Calculations on YRhIn2 (space group Cmcm, No. 63) with r²SCAN yield an average Bader charge of Y of 1.67 e, an average Bader charge of Rh of -1.39 e and an average Bader charge of In of -0.14 e.

With r²SCAN+rVV10, we obtain for V7Se12 (space group C2/m) an average Bader charge of V of 1.33 e and an average Bader charge of Se of -0.78 e.

Calculations on Sr2RhGa6 (space group P-3m1, No. 164) with r²SCAN yield an average Bader charge of Sr of 1.31 e, an average Bader charge of Rh of -0.99 e and an average Bader charge of Ga of -0.27 e.

With r²SCAN, we obtain for Ce3YN4 (space group Cmmm) an average Bader charge of Ce of 1.77 e, an average Bader charge of Y of 1.91 e and an average Bader charge of N of -1.81 e.

Calculations on La2Au4ZnAl3 (space group P-4m2) with r²SCAN yield an average Bader charge of La of 1.62 e, an average Bader charge of Au of -2.04 e, an average Bader charge of Zn of 0.22 e and an average Bader charge of Al of 1.57 e.

Calculations on tantalum pentoxide (space group C2/m, No. 12) with r²SCAN yield an average Bader charge of Ta of 3.07 e and an average Bader charge of O of -1.23 e.

With r²SCAN, we obtain for Zr3NbC4 (space group R-3m, No. 166) an average Bader charge of Zr of 1.99 e, an average Bader charge of Nb of 1.87 e and an average Bader charge of C of -1.96 e.

With r²SCAN, we obtain for LaGeO3Cl (space group C2/m, No. 12) an average Bader charge of La of 2.18 e, an average Bader charge of Ge of 2.51 e, an average Bader charge of O of -1.30 e and an average Bader charge of Cl of -0.78 e.

With r²SCAN+rVV10, we obtain for HfBi2 (space group Pnnm, No. 58) an average Bader charge of Hf of 1.34 e and an average Bader charge of Bi of -0.67 e.

With r²SCAN+rVV10, we obtain for C18H14BrNO2S (space group P-1, No. 2) an average Bader charge of C of 0.12 e, an average Bader charge of H of 0.06 e, an average Bader charge of O of -1.18 e, an average Bader charge of N of -1.33 e, an average Bader charge of S of 0.80 e and an average Bader charge of Br of -0.09 e.

Calculations on CaLaCuTeS2 (space group Cmcm, No. 63) with r²SCAN+rVV10 yield an average Bader charge of Ca of 1.53 e, an average Bader charge of La of 1.83 e, an average Bader charge of Cu of 0.24 e, an average Bader charge of Te of -1.06 e and an average Bader charge of S of -1.27 e.

With r²SCAN+rVV10, we obtain for BaB2Br8 (space group C2/c, No. 15) an average Bader charge of Ba of 1.58 e, an average Bader charge of B of 1.50 e and an average Bader charge of Br of -0.57 e.